Calculated properties

Formula, Space group, Case, Functional, Remark, Result
amorphous In-Ga-Zn oxide (In:Ga:Zn = 2:1:2), -, "In atom (bonded to 6 O; to 5 O without the defect; 3.75 Å from the defect) at interstitial H (charge -1; as H on metal; nearest metals Zn at 1.7 Å, Zn at 1.7 Å, In at 3.2 Å, In at 3.2 Å and Zn at 3.5 Å)", LAK on r²SCAN geometries, "such values missed their lab check, which had only other elements; a learned potential made the glass; usually not the lowest form at this charge", quadrupole coupling C_Q of ¹¹⁵In -238 MHz
a 5-atom Rh cluster on bare RuAl(110), -, "lowest form found, unreacted with the surface", r²SCAN+rVV10, "this method missed its lab check; a larger cell may hold a lower, longer shape; the program warned about an electronic state; the slab's magnetism may be an artefact", binding energy per atom against isolated adatoms (positive if bound) 0.28 eV; energy to detach one atom as an isolated adatom 0.50 eV
monoclinic hafnium oxide, "P2₁/c, no. 14", "Ni interstitial, M_tot = 1 μ_B at q = +3, M_tot = 0 μ_B at q = +2", HISS + one-dimensional multiphonon theory with HSE06 coupling, "the host also self-traps holes; the repulsion is overstated; depends on where the coupling is taken; such values missed their lab check badly, and real capture can be far faster", direct multiphonon capture cross-section at 300 K (hole capture at charge +2) 5.3e-21 cm²
monoclinic zirconia, "P2₁/c, no. 14", "Ir substitutional on Zr, M_tot = 1 μ_B at q = 0, M_tot = 0 μ_B at q = -1", DD-r²SCAN, such values missed their lab check, "relaxation energy (charge 0, from the geometry of charge -1) 0.84 eV; Huang Rhys factor (charge 0, from the geometry of charge -1) 15; effective phonon energy (charge 0, along the 0/-1 configuration coordinate) 47 meV; relaxation energy (charge -1, from the geometry of charge 0) 0.84 eV; Huang Rhys factor (charge -1, from the geometry of charge 0) 16; effective phonon energy (charge -1, along the 0/-1 configuration coordinate) 45 meV"
Cu₃Sn(100) surface, "Pmmn, no. 59", "D0a structure, axes b < c < a, 16.4 Å slab, relaxed in the 1×1 cell, cut between atomic planes 1.35 Å apart, with Cu and Sn outermost on one side and Cu on the other, on the side cut with Cu outermost, for the outermost Cu atom", DFT (r2SCAN), -, outward displacement from the bulk site -0.28 Å; lateral displacement from the bulk site 0.25 Å; Bader charge -0.07 e; shortest Cu-Cu distance 2.409 Å
O vacancy with added N near the interface of monoclinic HfO₂(001) on amorphous SiO₂, -, at a depth of 0.7 Å in monoclinic HfO₂ from interface 1, DFT (r2SCAN), one site in one model; shallow levels aren't counted; includes a wider rearrangement of the stack; probably a metastable form; a more oxidized form may be more stable, stable charge with the Fermi level at the CBM of monoclinic HfO2 -1 e
monolayer GaInS₃ in the α-In₂Se₃ structure with atomic sequence S–Ga–S–In–S from bottom to top, -, "coherent reversal path at constant lattice, polar (tetrahedral site at bottom) form", HSE06 on r²SCAN+rVV10 geometries, not checked against measurements; not at this method's own saddle, switching barrier (from the polar form) 524.84 meV per 5-atom cell
amorphous In-Ga mixed oxide with a molar In-to-Ga ratio of 1:1, -, "O atom (bonded to 2 In and 1 Ga; 3.72 Å from the defect) at interstitial H (charge -1; as a hydroxyl; nearest metals Ga at 2.3 Å, Ga at 2.6 Å, In at 2.6 Å, In at 2.9 Å and Ga at 3.1 Å)", DFT (r2SCAN), "such values missed their lab check; a learned potential made the glass; metals trap two of the electrons, and in HSE06 such forms are almost never as stable as charge +1; includes a lasting rearrangement of the glass", quadrupole coupling C_Q of ¹⁷O 4.48 MHz; field-gradient asymmetry η 0.28
CoCl₂ adsorbed on Co-precovered (5.4 nm⁻²) Si-terminated CoSi₂(111), -, cell cross-section 1.12 nm^2, optB88-vdW//rev-vdW-DF2, the same calculation in rev-vdW-DF2 missed its lab check on clean surfaces, adsorption energy (negative if bound) -3.83 eV; change in adsorption energy from the clean surface (positive if weaker) -0.46 eV
polar orthorhombic (Pca21) ZrO2 with Nd on 6.25% of the cation sites and compensating vacancies on 1.56% of the O sites, -, "clamped to the polar phase's (001) plane at -2% biaxial strain, in its own lowest orientation, one quasi-random Zr30Nd2O63 cell", HSE06 on r²SCAN+rVV10 geometries, not checked against measurements; 4f levels left out, computed band gap (counting any defect levels) 4.89 eV
bare Ta(110), -, "surface Ta atom (bonded to 10 Ta, and to Si and I of the adsorbate; 0.1 Å above the adsorbate-free surface's top heavy atom) beside reacted SiH2I2 (split into SiH (on Ta), H (on Ta) and 2 × I (on Ta)), coverage 0.81 per nm²", r²SCAN on r²SCAN+rVV10 geometries, other products may be lower, "Bader charge of Ta (ground state) 0.32 e; Bader charge of Ta (with the core hole, counting its charge) -0.43 e"
bare (010)-oriented β-Ga₂O₃ surface, -, "surface O atom (bonded to 2 Ga, and to W of the adsorbate; 0.2 Å below the adsorbate-free surface's top heavy atom) beside reacted WF6 (split into F5W (on Ga and O) and F (on Ga)), coverage = 0.73/nm2", r²SCAN ΔSCF on r²SCAN+rVV10 geometries, "its lab check passed, but had no case like this; the surface is metastable, as it has a lower form; other products may be lower", "core-level O 1s binding energy (from the vacuum level of the adsorbate-free surface, calibrated to one measured line) 537.09 eV; core-level O 1s binding-energy shift (relative to the substrate's own line) 0.75 eV; initial-state part of the O 1s shift (relative to the substrate's own line) 0.72 eV; final-state (screening) part of the O 1s shift (relative to the substrate's own line) 0.03 eV"
an adatom of Zr on free-standing monolayer h-BN, -, -, hybrid DFT (HSE06), not checked against measurements, binding energy of the free neutral atom to the sheet (positive if bound) 0.69 eV
a-In₂O₃, -, "O atom (bonded to 3 In; 3.13 Å from the defect) at an O vacancy (charge +2; the missing O was bonded to 3 In; nearest metals In at 2.1 Å, In at 2.2 Å, In at 2.4 Å, In at 2.8 Å and In at 3.3 Å)", LAK on r²SCAN geometries, such values missed their lab check; a learned potential made the glass, quadrupole coupling C_Q of ¹⁷O 6.25 MHz
Al(111) (clean surface), -, "N atom (bonded to O, and to 3 Al of the surface) of intact adsorbed NO, coverage = 0.91/nm2", r²SCAN+rVV10, "at best metastable, as a reacted form is lower", bond length N-O 1.46 Å; shortest bond length N-Al (to the surface) 1.86 Å; longest bond length N-Al (to the surface) 2.07 Å; height above the adsorbate-free surface's top heavy atom 1.0 Å
amorphous Ga-Zn oxide (Ga:Zn = 1:2), -, "Ga atom (bonded to 4 O; 2.28 Å from the defect) at interstitial H (charge +1; as a hydroxyl; nearest metals Ga at 2.3 Å, Zn at 2.4 Å, Ga at 2.4 Å, Ga at 2.6 Å and Zn at 2.7 Å)", LAK on r²SCAN geometries, such values missed their lab check; a learned potential made the glass, quadrupole coupling C_Q of ⁷¹Ga 7.4 MHz
bare (10-10)-oriented β-Si₃N₄ surface, -, "C atom (bonded to 2 C and N) of intact adsorbed aniline, coverage = 0.76/nm2", HSE06 ΔSCF on r²SCAN+rVV10 geometries, "its lab check passed, but had no case like this; at best metastable, as a reacted form is lower; a bond of the surface opens; less sure, as electrons probably drifted into a level that the hole pulls down", "core-level C 1s binding energy (from the vacuum level of the adsorbate-free surface, calibrated to one measured line) 293.12 eV"
gaseous Hf(NCO)2, -, name: bis(isocyanato)hafnium, binary-encounter-Bethe (BEB) theory on G0W0 levels//ωB97X-D3(BJ), not checked against measurements, total electron-impact ionization cross section at 50 eV 13.3 Å²; total electron-impact ionization cross section at 70 eV 14.2 Å²; total electron-impact ionization cross section at 100 eV 14.1 Å²; total electron-impact ionization cross section at 200 eV 11.5 Å²; total electron-impact ionization cross section at 500 eV 7.00 Å²; total electron-impact ionization cross section at 1000 eV 4.30 Å²
MgCl2(10-14), -, "ligand transfer Cl* + Ga(CH3)3 → CH3* + GaCl(CH3)2, which hands CH3 to a top Mg atom (originally bonded to 5 Cl), 1.56 nm² cell", RPBE//r²SCAN+rVV10, not checked against measurements, adsorption energy before reaction (negative if bound) 0.25 eV; reaction energy (from the separated reactants to the separated products) 1.07 eV
gallium nitride, -, "complex formed by a N vacancy and a Ca substitutional on Ga, charge +1, spin 1/2, about Cs symmetry, nucleus: Ga with 4 N at 1.93 to 1.99 Å, 3.04 Å from the atom with the most spin, mean of 2 alike", PBEsol on HSE06 geometries, -, quadrupole coupling eQVzz/h of ⁶⁹Ga 13.0 MHz; net spin on the atom (in its Voronoi cell) 0.005 electrons
ordered Ga₀.₁₂₅Al₀.₈₇₅N, "Cm, no. 8", "Au substitutional on Ga, ordered alloy", DD-RSH-CAM, a charge may not be stable; a further charge may be stable, highest stable charge 4 e
"H-covered Rh(100) at a coverage of 0.9 H atoms/nm², starting from the clean surface", -, 1.15 nm^2 surface supercell, r²SCAN+rVV10, its electronic state is in doubt, mean Bader charge before the modification (surface Rh bonded to 1 H of the added atoms) -0.04 e; mean Bader charge after the modification (surface Rh bonded to 1 H of the added atoms) 0.03 e; mean length of the intact back bonds to Rh before the modification (surface Rh bonded to 1 H of the added atoms) 2.650 Å; mean length of the intact back bonds to Rh after the modification (surface Rh bonded to 1 H of the added atoms) 2.663 Å
"Si0.5Ge0.5(100)-(2×1), with one H on each dimer atom", -, "etch step (*Si)Ge(OH)3 + H2O(g) + H2O(g) → *SiH + Ge(OH)4(g) + H2O(g) (H2O breaking the last Ge-Si back bond, with a second H2O as the proton's relay; once the site has reacted with 2 H2O), at the Ge that starts bonded to O at 1.78, O at 1.79, O at 1.80 and Si at 2.39 Å, whose 2.39 Å bond breaks, 1.22 nm² cell", HSE06-D3(BJ)//r²SCAN+rVV10 with a ωB97M-V cluster correction, not checked against measurements; may include the relief of strain in an etched pit; one random arrangement of the alloy, "reaction energy (from the separated reactants to the separated products) 0.13 eV; reaction energy (from the separated reactants to the adsorbed products, before desorption) -0.80 eV; desorption energy of both gaseous products 0.93 eV"
gaseous W(CO)4(PMe3), -, name: tetracarbonyl(trimethylphosphine)tungsten, G0W0@ωB97X-D3(BJ)//ωB97X-D3(BJ), not checked against measurements, "binding energy of occupied level 19 (counted from the highest, with levels of like energy grouped) 18.3 eV; binding energy of occupied level 20 (counted from the highest, with levels of like energy grouped) 18.7 eV; binding energy of occupied level 21 (counted from the highest, with levels of like energy grouped) 23.1 eV; binding energy of occupied level 22 (counted from the highest, with levels of like energy grouped) 24.9 eV; binding energy of occupied level 23 (counted from the highest, with levels of like energy grouped) 32.8 eV; binding energy of occupied level 24 (counted from the highest, with levels of like energy grouped) 33.8 eV"
clean wurtzite ZnO(10-10), -, "ordered monolayer of the carboxylic acid C12H22O2 (R-COOH → RCOO* + H*, R = undec-10-enyl, H* on a surface anion), grafting density 4.47 molecules/nm², 3 per simulation cell", rev-vdW-DF2, -, number of gauche bonds in the tails 0 per cell; mean number of bonds to the surface 1.33 per molecule; mean bond length from the molecule's O to the surface's Zn 1.96 Å
Cl-terminated Si(100)-(2×1) (one Cl per dimer atom), -, "Cl atom (in Cl2Si; bonded to Si; one of 2 alike) of reacted SiCl2 (turned into Cl3Si (with Cl from the slab, on Si)), coverage = 0.85/nm2", PBEsol ΔSCF on r²SCAN+rVV10 geometries, "its lab check passed, but had no case like this; other products may be lower", "core-level Cl 2p3/2 binding energy (from the vacuum level of the adsorbate-free surface, calibrated to one measured line) 204.98 eV"
exchange reaction HfH₂Cl₂(g) + BH₃(g) → HfH₃Cl(g) + BH₂Cl(g), -, -, collision-limit rate theory on PBE0-D3(BJ)//ωB97X-D3(BJ), "not checked against measurements; no saddle was found, and the real rate may be far lower; the pair may be trapped as a complex", "log10 of an upper bound on the rate constant in cm³ molecule⁻¹ s⁻¹ (100 °C, high-pressure limit) -25.3; log10 of an upper bound on the rate constant in cm³ molecule⁻¹ s⁻¹ (200 °C, high-pressure limit) -21.8; log10 of an upper bound on the rate constant in cm³ molecule⁻¹ s⁻¹ (300 °C, high-pressure limit) -19.4; log10 of an upper bound on the rate constant in cm³ molecule⁻¹ s⁻¹ (400 °C, high-pressure limit) -17.8"
amorphous 1:1:4 indium-gallium-zinc oxide, -, "Ga atom (bonded to 4 O; 3.83 Å from the defect) at an O vacancy with one H 4.2 Å away (charge -1; as H on metal; the missing O was bonded to 4 Zn; the metals nearest to the vacant site are Zn at 1.5 Å, Zn at 1.7 Å, In at 2.1 Å, Zn at 2.7 Å and Zn at 3.3 Å)", DFT (r2SCAN), "not checked against measurements; a learned potential made the glass; it may ionize in a larger cell; metals trap two of the electrons, and in HSE06 such forms are almost never as stable as charge +1; without the cell's charged background, about 0.2 eV higher per unit of positive charge; with the core hole its sign may differ", initial-state Ga 1s binding-energy shift (relative to its element's mean in the defect-free film) -0.06 eV; initial-state Ga 1s binding-energy shift (relative to the same atom without the defect) 0.06 eV
α-cristobalite SiO2(101) with 4.9 single silanols per nm², -, "band of the bend of CH bonded to two C and Ru (mixed with the C-C stretch of CH bonded to two C and Ru; the 4th highest in wavenumber of 5 such; 2 modes per cell) at the reacting site before the step O-Ru(C5H5)* + H2O + H2O → O-Ru(OH)* + CpH + H2O (earlier: RuCp2 binds at O-H and loses Cp as CpH), 1.6 nm² cell", rev-vdW-DF2, not checked against measurements, "infrared intensity (per cell, field normal to the surface) 26 km/mol"
iridium monosilicide, "Pnma, no. 62", Ta substitutional on Si, DFT (r2SCAN), -, Bader charge of Ta 1.74 e; magnetic moment of Ta 0 μB; relaxation volume 7.8 Å³; shortest Ta-Ir distance 2.50 Å; shortest Ta-Si distance 2.85 Å
the reaction Hf(cyclo[C(CH2)CHCHCHCH])* → Hf* + cyclo[C(CH2)CHCHCHCH]* on Si-terminated HfSi(210) (axes b < c < a), -, -, optB88-vdW//rev-vdW-DF2, the same calculation in rev-vdW-DF2 missed its lab check, activation barrier from the adsorbed reactant 2.70 eV
two-layer heterojunction with WS₂ above and polar α-In₂Se₃ below, -, "√7×√7 on 2×2 cells, rotated by 19°, the polar layer strained to fit, the polar layer's dipole towards WS2, which lies on its fourfold side", optB86b-vdW, not checked against measurements, electrostatic potential step (vacuum above minus below) 1.113 V